[dielectric-dependent range-separated hybrid r²SCAN] Ag on Mo's site in free-standing monolayer 2H-MoSe2 (remark: the defect holds the carrier little better than the perfect sheet does; such values missed their lab check): (1-/2-) thermodynamic transition level above the valence band edge = 2.44 eV, (1-/2-) thermodynamic transition level below the conduction band edge = 0.00 eV, (-1/-2) charge transition level relative to the vacuum level = -3.55 eV